{"formula": "cubic Al₄PtCo₃", "sg": "Im-3m", "xc": "RPA@PBEsol", "remark": "doubtful: it includes the strain energy of another functional's geometry", "CoAl–PtAl mixing energy (Pm-3m endmembers as reference) [meV per atom]": 28.27}
{"formula": "Hf6Zr2Mn", "sg": "P-62m", "case": "Ta substituting for Zr, 1 in 6", "xc": "OFR2", "average DOS within approximately ±0.4 eV of the Fermi level [states/eV per atom]": 1.129}